Relaxed structures from a DFT study of an ordered monolayer of the thiol C12H23F3S (R-SH → RS* + H*, R = 12,12,12-trifluorododecyl, H* on a surface anion) on bare monoclinic HfO2(-111)

They can include metastable forms, forms that only their symmetry keeps from distorting, and reference structures, such as a clean host or a free molecule. Many lattices were held, and may come from another functional. Learned potentials proposed many of the starting structures, and made any amorphous part.

A slab (24 C, 6 F, 46 H, 12 Hf, 24 O and 2 S atoms), relaxed in rev-vdW-DF2 with the first 12 atoms held:
114
Lattice="6.2653 3.6776 0 -5.6051 3.6776 0 0 0 48" pbc="T T F"
O -3.946 3.174 1
O 4.985 4.093 1.448
O -1.22 4.177 1.553
Hf -2.428 2.306 1.904
O 2.559 4.306 1.949
O 1.771 1.988 2.135
Hf 3.791 2.556 2.16
Hf 0.645 3.773 2.445
Hf -5.026 3.994 2.425
O 0.221 5.776 2.943
O -0.571 2.208 3.154
O -3.358 3.061 3.492
O 3.731 2.9 4.132
O 1.038 3.859 4.505
O 0.226 0.272 4.743
Hf -0.108 5.7 5.027
O -1.39 4.1 5.195
Hf -0.292 2.262 5.308
Hf -3.342 3.511 5.487
O -2.222 1.671 5.575
Hf 2.76 3.783 5.756
O 1.767 1.829 6.054
O 1.624 5.616 6.296
O 4.486 2.842 6.612
O -0.233 2.747 7.336
O -2.99 3.604 7.617
O 2.397 3.679 7.845
Hf 1.473 1.743 8.211
O -5.36 3.8 8.481
Hf 2.056 5.685 8.461
Hf 4.526 3.204 8.551
O -2.148 1.49 8.903
Hf -1.304 3.517 8.926
O 0.131 5.118 8.965
O -2.344 5.403 9.303
O 0.375 2.555 9.87
H 0.818 3.037 10.612
S -3.174 2.764 10.799
H 1.834 1.324 11.437
H -0.459 0.876 11.571
H 0.463 6.496 11.811
C -3.974 4.013 11.868
C 0.128 0.141 12.153
S 1.259 4.013 12.641
H -0.984 4.738 12.678
H -0.934 2.975 12.806
H -3.422 3.951 12.819
C -0.481 3.901 13.196
H 1.675 2.883 13.265
H 4.1 4.769 13.547
C -0.153 0.287 13.654
H 4.165 3.016 13.716
H 0.304 1.23 14.016
C 4.641 3.953 14.065
H 1.046 6.834 14.189
C -0.631 4.024 14.708
H -2.614 4.883 14.667
H -2.6 3.121 14.796
H -0.125 4.944 15.052
H -0.101 3.184 15.197
C -2.092 4.037 15.154
H 2.476 4.943 15.542
C 4.462 4.083 15.583
H 2.493 3.192 15.711
H -1.292 1.325 15.929
C 3.006 4.113 16.048
H 4.991 3.249 16.086
H 1.365 1.358 16.59
H -4.243 3.28 16.749
C -2.265 4.156 16.666
H -1.75 5.068 17.024
C -3.729 4.195 17.1
H -1.754 3.308 17.165
H 0.868 5.126 17.517
C 2.848 4.248 17.563
H 0.872 3.368 17.675
H 3.364 5.164 17.909
C 1.387 4.285 18.018
H 3.367 3.408 18.066
H -0.27 1.544 18.567
C -3.899 4.337 18.61
H 0.387 7.145 18.715
H 2.224 1.574 18.951
C 0.249 0.701 19.066
H -3.381 3.499 19.118
C 1.227 4.421 19.533
H -0.761 5.279 19.47
H -0.742 3.523 19.672
H 1.735 5.343 19.873
H 1.749 3.587 20.035
C -0.235 4.454 19.982
C 0.087 0.827 20.582
H -1.89 1.691 20.567
H 4.391 3.618 20.63
H 0.592 1.745 20.934
C 4.894 4.511 21.03
H -4.977 3.675 21.077
F 3.088 2.004 21.32
C -0.363 4.632 21.497
F -2.484 3.557 21.767
H 0.141 5.554 21.828
H 0.109 3.797 22.044
C -1.786 4.715 21.981
H 2.698 5.362 22.404
C 4.726 4.575 22.553
H 2.766 3.645 22.838
H -1.022 1.792 22.941
H 5.223 3.713 23.033
C 3.256 4.616 22.987
F -1.868 4.995 23.305
C 3.058 4.972 24.438
F -2.699 2.526 24.749
F 1.721 5.006 24.75
F 3.645 4.073 25.279
